DFT results

With r²SCANh, we obtain for Zn₃BeS₄ (R3m, rhombohedral) a magnetization M of 0.00 μ_B/atom.
With BSE on r²SCAN, we obtain for TmTaO4 (P2/c) an O K-edge linear dichroism of 1.95 Mb and a redshift of the first oxygen K-edge peak from the conduction band onset by the Bethe-Salpeter equation of 1.9 eV.
With r²SCAN, we obtain for the YGa₂ (112̄0) surface (P6/mmm, hexagonal) a surface energy σ of 1.40 J/m2.
Calculations on Dy₂BC (C2/m, monoclinic) with r²SCAN yield a modulus of rigidity of 42 GPa and a tensile modulus of 104 GPa.
With r²SCAN, we obtain for CdO (Pm3̄m, cubic) a square root of the Fermi-surface average of v_F² of 2.87 10⁵ m/s, an a-axis plasma energy ħω_p of 1.11 eV, an ωp,b of 1.11 eV and a plasma frequency ωp along c of 1.11 eV.
With HSE06, we obtain for Sr₉Sn₃O₂ (P3̄m1, trigonal) a theoretical electronic band gap of 0.34 eV.
Calculations on GaTiO₃ (P3̄, trigonal) with r²SCAN yield a mass per unit volume of 4.10 g/cm^3, an E_hull (compound itself excluded from the hull) of 36 meV/atom and an energy of cohesion of 5.88 eV atom⁻¹.
Calculations on SnNbO₄ (Cm, monoclinic) with HSEsol yield a theoretical lowest direct bandgap of 2.31 eV, a theoretical SOC-corrected band gap of 1.92 eV, a mass per unit volume of 5.94 g/cm^3 and an E_hull (compound itself excluded from the hull) of 96 meV/atom.
With HSE06, we obtain for pyrochlore Y₂Ge₂O₇ (temperature: 300) a HSE06 BTE lattice thermal conductivity κL in the best-conducting direction at 300 K of 6.33 W/(m·K), an isotopically pure mean κL at 300 K (HSE06, BTE) of 6.35 W/(m·K), a Γ_4ph/Γ_total of heat-carrying modes (300 K, BTE, HSE06) of 13.0 %, a Λ50 at 300 K (phonon BTE, HSE06) of 41.0 nm, a phonon thermal conductivity along a at 300 K from the BTE with HSE06 force constants of 6.33 W/(m·K) and a κL along b at 300 K (BTE, HSE06) of 6.33 W/(m·K).
With r²SCAN, we obtain for Sr₂Pt₂In (C2/c, monoclinic) an energy width of the hyperbolic regime of 0.00 eV, a CIELAB chroma C*ab of 4, a L* of 78, an a* of 0.00, a b* component in CIE L*a*b* color space of 4 and a lowest plasma energy ħω_p over all polarisations of 2.02 eV.
Calculations on the (111) surface of Sc4RhIn (F-43m) with r²SCAN yield a surface energy σ of 1.24 J/m2.
With Meep, on r²SCAN+rVV10 with the gap of HSE06, we obtain for Ra₂Mn₂Sb₂O (P6₃/mmc, hexagonal) a wire grid polarizer contrast ratio at 365 nm of 22.8 dB and a 365 nm transmittance as a wire-grid polarizer of 67 %.
With G₀W₀@r²SCAN, we obtain for RbIF4 (I4/mcm) a theoretical smallest direct gap from G₀W₀, neglecting the electron–hole interaction of 7.10 eV.
With r²SCAN, we obtain for cubic YSn₃ a mass per unit volume of 7.14 g/cm^3, an E_hull (compound itself excluded from the hull) of 82 meV/atom, an energy of cohesion of 3.87 eV atom⁻¹ and a density of states at the Fermi level of 0.60 per eV per atom.
With r²SCAN, we obtain for Ag2B2Te3Se (C2) a magnetization M of 0.00 μ_B/atom.
With r²SCAN, we obtain for ZrFe₃Ge₂ (P2₁/m, monoclinic) a V/N of 14.8 Å³ per atom.